{"formula": "wolframite-type FeVO4", "sg": "P2/c", "xc": "r²SCAN+rVV10", "ρ [g/cm³]": 4.85, "formation energy with respect to competing phases [meV atom⁻¹]": -11, "crystal binding energy relative to isolated atoms [eV per atom]": 5.73, "measured": "FeVO4 (P-1): density = 3650 kg/m³"}